First-principles data

| compound | system | method | remark | result |
|---|---|---|---|---|
| Zr–N bond scission by HCl(aq) in the Zr(OH)₃-NH₂ cluster model of an oxidized Zr nitride surface | 3 additional explicit water molecules, 1 M preassociated etchant, incoming ligand binds to the metal first | LC-ωPBE-D3(BJ)/SMD//B3LYP-D4 | this method missed its lab check; the metal has fewer neighbors than in many solids, so may react far more easily than its film; the metal may hold too few waters; ωB97M-V's barriers on metals are below measured ones | Gibbs energy barrier at 25 °C (largest rise from the reactants or any minimum reached first) 57.9 kJ/mol; log10 of the Eyring rate per bond in s⁻¹ (25 °C, 1 mol/L of preassociated etchant) 2.6 |
| HF attack on a SiH₂(OH)-Ge(SiH₃)₃ cluster representing SiGe with Si–Ge bond rupture in aqueous medium | 3 additional explicit water molecules, 1 M etchant, associative mechanism | PBE0-D3(BJ)/SMD//B3LYP-D4 | this method missed its lab check; ωB97M-V's barriers for Ge and SiGe are far above those from measured etch rates | Gibbs energy barrier at 25 °C (largest rise from the reactants or any minimum reached first) 54.2 kJ/mol; log10 of the Eyring rate per bond in s⁻¹ (25 °C, 1 mol/L of etchant) 3.3 |
| hydrolytic cleavage of Si–H by liquid water in the SiH(GeH₃)₂–H cluster representing SiGe | model with 3 extra explicit waters, reacting directly in pure water without forming an adduct | LC-ωPBE-D3(BJ)/SMD//B3LYP-D4 | this method missed its lab check | Gibbs energy barrier at 25 °C (largest rise from the reactants or any minimum reached first) 131.1 kJ/mol; log10 of the Eyring rate per bond in s⁻¹ (25 °C, in pure water) -10.2 |
| HF₂⁻-mediated Ge–O bond scission in the GeO₂ model cluster GeF₃-OGe(OH)₃ in water | 3 additional explicit water molecules, 1 M etchant, associative mechanism | ωB97M-V/C-PCM//B3LYP-D4 | this method missed its lab check | Gibbs energy barrier at 25 °C (largest rise from the reactants or any minimum reached first, even off the path) 38.3 kJ/mol; log10 of the Eyring rate per bond in s⁻¹ (25 °C, 1 mol/L of etchant) 6.1 |
| the aqueous cleavage of the Si-N bond of Si(NHSiH3)2F-NHSiH3 (a cluster model of silicon nitride) by acid hydrolysis with H3O⁺ | 3 further explicit waters, etchant at 1 mol/L, an alternative to the lowest path found, associative path | ωB97M-V/SMD//B3LYP-D4 | this method missed its lab check; ωB97M-V's Si-N barriers are far below those from measured etch rates | Gibbs energy barrier at 25 °C (largest rise from the reactants or any minimum reached first) 49.3 kJ/mol |
| aqueous oxidation of the Si-Si bond of SiH(OSiH3)2-SiH3 (a cluster model of silicon's native oxide) by peracetic acid | 3 extra explicit H2O, [etchant] = 1 M, multistep oxidation pathway | PBE0-D3(BJ)/SMD//B3LYP-D4 | this method missed its lab check | Gibbs energy barrier at 25 °C (largest rise from the reactants or any minimum reached first) 72.0 kJ/mol; log10 of the Eyring rate per bond in s⁻¹ (25 °C, 1 mol/L of etchant) 0.2 |
| water attack on the SiN_x model cluster Si(NH₂)F₂-NH₂ in the aqueous phase with rupture of the Si–N bond | model with 3 extra explicit waters, reacting associatively in pure water | ωB97M-V/SMD//B3LYP-D4 | this method missed its lab check; ωB97M-V's Si-N barriers are far below those from measured etch rates | Gibbs energy barrier at 25 °C (largest rise from the reactants or any minimum reached first) 41.2 kJ/mol; log10 of the Eyring rate per bond in s⁻¹ (25 °C, in pure water) 5.6 |
| aqueous oxidation of the Ge-Si bond of GeH2(SiH3)-SiH3 (a cluster model of SiGe) by peracetic acid with HF | concerted oxidation pathway, 3 extra explicit waters, 1 mol L⁻¹ pre-associated etchant | ωB97M-V/C-PCM//B3LYP-D4 | this method missed its lab check; ωB97M-V's barriers for Ge and SiGe are far above those from measured etch rates | Gibbs energy barrier at 25 °C (largest rise from the reactants or any minimum reached first) 117.7 kJ/mol; log10 of the Eyring rate per bond in s⁻¹ (25 °C, 1 mol/L of preassociated etchant) -7.8 |
| Si-N bond-breaking reaction in wet etching of silicon nitride by aqueous F⁻ (cluster model Si(NH₂)₂F-NHSiH₃) | 1 M etchant plus 4 more explicit water molecules, associative channel, second alternative to the lowest channel identified | ωB97M-V/C-PCM//B3LYP-D4 | this method missed its lab check; ωB97M-V's Si-N barriers are far below those from measured etch rates | Gibbs energy barrier at 25 °C (largest rise from the reactants or any minimum reached first) 88.3 kJ/mol |
| hydrolysis of the Si–O bond in the SiO₂ cluster model Si(OSiH₃)F₂-OSiH₃ by H2O in aqueous solution | associative mechanism in pure water, 3 extra explicit H2O, alternative to the lowest-energy path found | ωB97M-V/SMD//B3LYP-D4 | this method missed its lab check | Gibbs energy barrier at 25 °C (largest rise from the reactants or any minimum reached first) 45.4 kJ/mol |
| H₂SO₄ attack on a Si(OH)₂F-OSiH₃ cluster representing SiO₂ with Si–O bond rupture in aqueous medium | associative mechanism, 3 additional explicit waters, preformed etchant complex at 1 mol/L | ωB97M-V/SMD//B3LYP-D4 | this method missed its lab check | Gibbs energy barrier at 25 °C (largest rise from the reactants or any minimum reached first) 71.1 kJ/mol; log10 of the Eyring rate per bond in s⁻¹ (25 °C, 1 mol/L of preassociated etchant) 0.3 |
| Si-Si bond oxidation step with HO₂⁻(aq) for SiHF-Si on a (100)-like edge of a ten-atom cage cluster cut from bulk Si and terminated with H | 3 extra explicit H2O, [etchant] = 1 M, multistep oxidation pathway | PBE0-D3(BJ)/SMD//B3LYP-D4 | this method missed its lab check | Gibbs energy barrier at 25 °C (largest rise from the reactants or any minimum reached first) 26.7 kJ/mol; log10 of the Eyring rate per bond in s⁻¹ (25 °C, 1 mol/L of etchant) 8.1 |
| reaction Si(SiH₃)₂(OH)-SiH₃ + OH⁻ (Si-Si cleavage, aqueous, Si cluster model) | 3 additional explicit water molecules, 1 M etchant, associative mechanism | ωB97M-V/C-PCM//B3LYP-D4 | this method missed its lab check | Gibbs energy barrier at 25 °C (largest rise from the reactants or any minimum reached first) 52.5 kJ/mol; log10 of the Eyring rate per bond in s⁻¹ (25 °C, 1 mol/L of etchant) 3.6 |
| the aqueous cleavage of the Si-O bond of SiF2-O in the ring SiF2O(SiH2O)3 (a cluster model of SiO2) by F⁻ | 3 further explicit waters, etchant at 1 mol/L, associative path | r2SCAN-D4/SMD//B3LYP-D4 | this method missed its lab check | Gibbs energy barrier at 25 °C (largest rise from the reactants or any minimum reached first) 37.5 kJ/mol; log10 of the Eyring rate per bond in s⁻¹ (25 °C, 1 mol/L of etchant) 6.2 |
| H₃PO₄-promoted Si–N hydrolysis of the silicon nitride model cluster Si(NH₂)₃-NH₂ in water | 3 extra explicit H2O, [etchant] = 1 M, associative alternative to the lowest pathway found | LC-ωPBE-D3(BJ)/SMD//B3LYP-D4 | this method missed its lab check; ωB97M-V's Si-N barriers are far below those from measured etch rates | Gibbs energy barrier at 25 °C (largest rise from the reactants or any minimum reached first) 39.8 kJ/mol |
| aqueous cleavage of the Si-Cl bond of Si(OSiH3)2(OH)-Cl (a cluster model of SiO2 with leftover Cl) by water | model with 3 extra explicit waters, reacting associatively in pure water | ωB97M-V/C-PCM//B3LYP-D4 | this method missed its lab check | Gibbs energy barrier at 25 °C (largest rise from the reactants or any minimum reached first) 43.6 kJ/mol; log10 of the Eyring rate per bond in s⁻¹ (25 °C, in pure water) 5.2 |